Computed values

ZnCdMg<sub>2</sub>S<sub>3</sub>Te (space group Pm)
functional: DFT-PBEsol
polycrystalline shear modulus in the Voigt-Reuss-Hill approximation: 17.70 GPa
E<sub>VRH</sub>: 48.02 GPa
highest Gamma-point phonon wavenumber of the calculated cell: 345.0 cm-1
enthalpy of mixing ΔH<sub>mix</sub> from the Pm end members Cd<sub>3</sub>ZnS<sub>3</sub>Te and Mg<sub>3</sub>ZnS<sub>3</sub>Te: 12.84 meV atom⁻¹
Hill-averaged Poisson ratio: 0.357
aggregate compressional wave velocity V<sub>P</sub>: 4.556 km/s

rock-salt lead monotelluride (space group Fm-3m), vanadium atom occupying a Pb lattice site, 1 out of 16
functional: DFT-PBEsol
M<sub>tot</sub> per cell: 2.977 Bohr magnetons
max. atomic spin moment m<sub>s</sub>: 2.600 Bohr magnetons

Ca<sub>4</sub>RhAu<sub>3</sub> intermetallic (space group R-3m), (10-10) surface plane, 7.2 Å slab
functional: N12
work function: 2.6 eV

Y<sub>2</sub>RuNiGa<sub>4</sub> intermetallic (space group Amm2), La atom occupying an Y lattice site (La<sub>Y</sub>) (next to 10 Ga and 3 Ni), 1 out of 8
functional: DFT-PBEsol
density of states within about 0.4 eV of the Fermi energy: 0.609 states/eV per atom

Y4N2Br3Cl3 (space group Cm)
functional: DFT-PBEsol
conduction-band effective mass: 1.36 m0

Y<sub>8</sub>Si<sub>5</sub>As (space group I-4)
functional: DFT-r2SCAN
density of states within about 0.4 eV of the Fermi energy: 0.580 states/eV per atom

LaK<sub>2</sub>O<sub>6</sub>At(110) slab (space group Fm-3m), 6.1 Å slab
functional: DFT-PBEsol
E<sub>vac</sub> − E<sub>VBM</sub>: 5.6 eV

Ir2CoAl4 (space group R-3m), (0001) surface, 13.3 Å film
functional: DFT-HSE06
work function: 4.5 eV

chalcopyrite ZnGeAs2 (space group I-42d), Se substituting for Ge, 1 in 8
functional: DFT-PBEsol
theoretical E<sub>gap</sub> (HOMO-LUMO): 0.000 eV

Co3Pd, (0001) film, about 8 Å thick, with Cu for the outermost Pd
functional: DFT-HSE06
magnetic moment per atom: 1.5 Bohr magnetons per atom

zirconium tantalum selenide Zr<sub>2</sub>TaSe<sub>6</sub>, neutral Ta-on-Zr antisite (Ta<sub>Zr</sub>) in a sheet, 36-site supercell
functional: DFT (LDA)
density of states within about 0.4 eV of the Fermi energy: 0.411 states/eV per atom

HgCdC<sub>4</sub>N<sub>4</sub>Se<sub>4</sub> (space group P1), Bi atom occupying a Se lattice site (Bi<sub>Se</sub>), 1 out of 8
functional: DFT-r2SCAN
M<sub>tot</sub> per cell: 1 Bohr magnetons

Nb5S2 (space group P-1), neutral C interstitial, 28-atom cell
functional: DFT-r2SCAN
density of states within about 0.4 eV of the Fermi energy: 0.656 states/eV per atom

scandium zirconium nitride Sc<sub>2</sub>ZrN<sub>3</sub>, thin film exposing the (001) face, film thickness ~10 Å, {110}-oriented with respect to the parent cubic axes, In in place of the outermost Sc
functional: TM
work function: 4.5 eV

PtAl4Si (space group R-3m), (10-10) surface, 4.9 Å film
functional: DFT-r2SCAN
density of states within about 0.2 eV of the Fermi energy: 0.191 states/eV per atom

calcium hafnium zirconium antimonide Ca<sub>2</sub>HfZrSb<sub>4</sub> (space group P2/m), neutral Sb-on-Hf antisite (Sb<sub>Hf</sub>), 32-site supercell
functional: HISS
density of states within about 0.4 eV of the Fermi energy: 0.151 states/eV per atom